{"formula": "baddeleyite-type HfO2", "case": "interstitial Co (Co_i), total spin moment of 1 μB in the +2 charge state and 2 μB in the +1 charge state", "xc": "r2SCAN", "remark": "a lower electronic state was found; the host also self-traps holes; such energies were too low in their lab check", "photon energy of vertical emission on hole capture at charge +1, if radiative [eV]": 1.16, "vertical optical ionization energy, hole to the valence band, initial charge state +2 [eV]": 3.52}